crystal & space group & theory & result \\
\hline
SrCuInSeS$_2$ & Cmc2$_1$ & DFT-r2SCAN & mean distance from Se to its nearest neighbour 2.529 Å \\
Ba$_4$TeSe$_3$S$_4$ & Cm & r2SCAN+D3(BJ) & mean distance from Se to its nearest neighbour 2.273 Å; mean distance from Te to its nearest neighbour 2.506 Å \\